Simulation summary

Crystal & Symmetry & Theory & Result & lab value \\
\hline
Sn$_2$Ge$_3$SiO$_{12}$ & Cmm2 & r²SCAN & density 6.28 g/cc; E$_{compound}$ − E$_{competing}$ phases 82 meV atom⁻¹; cohesive energy E$_c$ 5.12 eV atom⁻¹ & - \\
Sc$_2$AsSe & P4/mmm & r²SCAN & density 4.97 g/cc; E$_{compound}$ − E$_{competing}$ phases 18 meV atom⁻¹; cohesive energy E$_c$ 5.11 eV atom⁻¹; total density of states (TDOS) at E$_F$ 0.38 per eV per atom & - \\
Ti$_{16}$Co$_{13}$ & I-43m & r²SCAN & density 6.47 g/cc; E$_{compound}$ − E$_{competing}$ phases 215 meV atom⁻¹; cohesive energy E$_c$ 4.85 eV atom⁻¹; total density of states (TDOS) at E$_F$ 0.90 per eV per atom & - \\
Ba$_3$VO$_5$ & I4/mcm & r²SCAN+U & density 5.74 g/cc; E$_{compound}$ − E$_{competing}$ phases -7 meV atom⁻¹ & - \\
rocksalt yttrium phosphide & Fm-3m & r²SCAN & density 4.34 g/cc; E$_{compound}$ − E$_{competing}$ phases -271 meV atom⁻¹; cohesive energy E$_c$ 5.64 eV atom⁻¹; total density of states (TDOS) at E$_F$ 0.07 per eV per atom & density = 4.32 g/cm³ (X-ray), cohesive energy = 1051 kJ/mol (heats of formation) \\
Ta$_5$Se$_8$ & R3m & r²SCAN+rVV10 & density 9.54 g/cc; E$_{compound}$ − E$_{competing}$ phases 43 meV atom⁻¹; cohesive energy E$_c$ 5.74 eV atom⁻¹ & - \\
rock-salt YSb & Fm-3m & r²SCAN & density 5.84 g/cc; E$_{compound}$ − E$_{competing}$ phases -307 meV atom⁻¹; cohesive energy E$_c$ 4.73 eV atom⁻¹; total density of states (TDOS) at E$_F$ 0.11 per eV per atom & density = 5.97 g/cm³ (cubic), cohesive energy = 911 kJ/mol, or 4.72 eV per atom (heats of formation) \\
BiZr$_3$Te$_2$ & P-62m & r²SCAN & density 8.19 g/cc; E$_{compound}$ − E$_{competing}$ phases 51 meV atom⁻¹; cohesive energy E$_c$ 4.78 eV atom⁻¹; total density of states (TDOS) at E$_F$ 0.67 per eV per atom & - \\
CuB4As3S2 & I-4m2 & r²SCAN & density 4.71 g/cc; E$_{compound}$ − E$_{competing}$ phases 87 meV atom⁻¹; cohesive energy E$_c$ 4.50 eV atom⁻¹ & - \\
MoTc$_6$Ge & P-6m2 & r²SCAN & density 10.93 g/cc; E$_{compound}$ − E$_{competing}$ phases 134 meV atom⁻¹; cohesive energy E$_c$ 5.82 eV atom⁻¹; total density of states (TDOS) at E$_F$ 0.77 per eV per atom & - \\
Be2(NH3)B2N2F4 & P1 & r²SCAN+rVV10 & density 1.90 g/cc; E$_{compound}$ − E$_{competing}$ phases 22 meV atom⁻¹; cohesive energy E$_c$ 5.23 eV atom⁻¹ & - \\
beta-niobium oxynitride & - & r²SCAN+rVV10 & density 6.39 g/cc; E$_{compound}$ − E$_{competing}$ phases -77 meV atom⁻¹; cohesive energy E$_c$ 6.86 eV atom⁻¹ & - \\
LiMoO$_3$ & R3c & r²SCAN & density 4.90 g/cc; E$_{compound}$ − E$_{competing}$ phases 68 meV atom⁻¹; cohesive energy E$_c$ 5.34 eV atom⁻¹; total density of states (TDOS) at E$_F$ 0.29 per eV per atom & - \\
Fe3Ga2Te3 & P-3m1 & r²SCAN & density 6.12 g/cc; E$_{compound}$ − E$_{competing}$ phases 70 meV atom⁻¹; cohesive energy E$_c$ 3.50 eV atom⁻¹; total density of states (TDOS) at E$_F$ 0.46 per eV per atom & - \\
TlCuO & P2$_1$2$_1$2$_1$ & r²SCAN+U & density 7.85 g/cc; E$_{compound}$ − E$_{competing}$ phases 35 meV atom⁻¹ & - \\
AgInSnSe$_4$ & I-4 & r²SCAN+rVV10 & density 5.61 g/cc; E$_{compound}$ − E$_{competing}$ phases 6 meV atom⁻¹; cohesive energy E$_c$ 3.34 eV atom⁻¹ & - \\
Ge$_2$Te$_5$ & R-3m & optB86b-vdW & density 6.30 g/cc; E$_{compound}$ − E$_{competing}$ phases 34 meV atom⁻¹; total density of states (TDOS) at E$_F$ 0.12 per eV per atom & - \\
Ni2FeF6 & P21/c & r²SCAN+U & density 4.62 g/cc; E$_{compound}$ − E$_{competing}$ phases 1 meV atom⁻¹ & - \\
Lu$_2$SbSe & R-3m & r²SCAN+rVV10 & density 9.27 g/cc; E$_{compound}$ − E$_{competing}$ phases 18 meV atom⁻¹; cohesive energy E$_c$ 5.19 eV atom⁻¹; total density of states (TDOS) at E$_F$ 0.36 per eV per atom & - \\
orthorhombic Au₄Pd₅Sm & Cmmm & r²SCAN & density 14.27 g/cc; E$_{compound}$ − E$_{competing}$ phases 45 meV atom⁻¹; total density of states (TDOS) at E$_F$ 0.28 per eV per atom & - \\
nickel bromate & P2$_1$ & r²SCAN+U & density 4.12 g/cc; E$_{compound}$ − E$_{competing}$ phases 87 meV atom⁻¹ & - \\
LiScPt & Cmcm & BEEF-vdW & density 7.82 g/cc; total density of states (TDOS) at E$_F$ 0.54 per eV per atom & - \\
Ir$_5$Si$_3$ & P4/nmm & r²SCAN & density 15.19 g/cc; cohesive energy E$_c$ 6.81 eV atom⁻¹; total density of states (TDOS) at E$_F$ 0.439 per eV per atom & - \\
Y2ScC2 & P-3m1 & r²SCAN+D4 & density 4.25 g/cc; E$_{compound}$ − E$_{competing}$ phases 69 meV atom⁻¹; total density of states (TDOS) at E$_F$ 0.30 per eV per atom & - \\